Calculated properties

Q: What does ωB97M-V/SMD//B3LYP-D4 with no outer waters give for aqueous [Hf(C2H2O3)(H2O)6]²⁺ (dodecahedral, singlet, ligand bound by 1 alcohol O and 1 carboxyl O; ligand, in any protonation state: glycolate)?
A: The E_HOMO is -10.073 eV, the LUMO level (possibly a diffuse orbital) is 0.356 eV, the ΔE_solv (continuum model) is -1056.2 kJ mol⁻¹ and the electric dipole moment with respect to the center of mass is 23.70 D.

Task: estimate the binary-encounter-Bethe (BEB) theory on Hartree-Fock orbitals with an ωB97M-V threshold result for gaseous LaH(NMe2)2 (name: bis(dimethylamido)hydridolanthanum) (remark: not checked against measurements).
Answer: maximum of the total ionization cross section σ_ion(E) for electron collisions 22.0 Å² and electron energy at the ionization cross section maximum 72 eV

Q: What does r²SCAN+rVV10 give for the band of the O-H stretch of weakly hydrogen-bonded OH bonded to Si (the higher in wavenumber of 2 such; 2 modes per cell) at the reacting site before the step O-H* + HfCp(NMe2)3 → O-Hf(NMe2)3* + CpH on Q³ α-cristobalite SiO₂(101) surface (4.9 SiOH nm⁻²) (lateral cell size 1.6 nm²) (remark: such values missed their lab check in r2SCAN+rVV10)?
A: The intensity-weighted average harmonic wavenumber is 3773 cm⁻¹ and the harmonic vibrational frequency upon H-to-D isotopic substitution is 2747 cm⁻¹.

Q: What does r2SCAN meta-GGA give for the recoil ejection of Si(NH2) from the surface of amorphous Si₂N₂O with 1.7 NH₂, 3.4 OH and 3.4 NH per nm² (outward-normal kick to the whole Si(NH₂) group, 2 Si-O and 1 Si-N bonds to the surface, Si 2.33 Å below the highest atom, 1.18 nm² cell, 0 K) (remark: a learned potential made the glass)?
A: The pre-recoil average Bader net charge of the nitrogen atoms bonded to it is -2.30 e and the pre-recoil average Bader net charge of the oxygen atoms bonded to it is -1.63 e.